Calculated properties

Ta2TiSiC4 (P3m1, no. 156) was studied in OFR2, where its calculated band gap equals 0.0 eV.
Within MACE-MPA-0 (machine-learned potential), Ta2W6NbCo (Amm2, no. 38) is found to have a lowest optical phonon at the zone centre (negative if imaginary) of 61.57 cm⁻¹.
Ruddlesden–Popper Sr3Ti2O7 ((100) plane strained biaxially by -0.75%) was studied in TASK, where its calculated smallest direct gap equals 3.065 eV.
Ca3Al3Sn2SbO14 (P321, no. 150) was studied in HSE06, where its formation energy equals -2.5 eV per atom.
Within PET-MAD-S 1.6 (machine-learned potential), SiGe3 (P3m1, no. 156) ((0001) plane strained biaxially by -1.5%) is found to have an energy relative to the unstrained cell of 5.255 meV/atom and a mean in-plane stress, positive in tension of -2.632 GPa.
Within WC, NaHgSe (C2/m) (remark: doubtful: it includes the strain energy of another functional's geometry) is found to have a formation energy of -0.6 eV per atom.
Within HSE06, AgInS2 (P-4m2, no. 115) is found to have a calculated band gap of 1.3 eV. As measured, AgInS2 (tetragonal chalcopyrite-type) has a band gap of 1.87 eV.
Within LAK, Pt6AlIn (P4/mmm, no. 123) (P4/mmm chemical order, 33% hetero-pairs) is found to have a density of states within about 0.4 eV of the Fermi level of 0.603 states/eV per atom.
Within SCAN, Al6Si5 (R-3c, no. 167) (at 10 GPa) is found to have a hole mass (harmonic mean over directions) of 0.370 m_e.
Within EAM (force field), MgAu5Ag2 (I4/mmm, no. 139) ((100) plane strained biaxially by -0.75%) is found to have a volume of 17 Å³ per atom.
Within HSE06+D3(BJ), P (Pm-3m, no. 221) is found to have a density of states within about 0.2 eV of the Fermi level of 0.246 states/eV per atom and a mean Fermi velocity of 18.85 10⁵ m/s.
Rb2PdH6 (Fm-3m, no. 225) was studied in LDA+SOC, where its volume equals 16 Å³ per atom.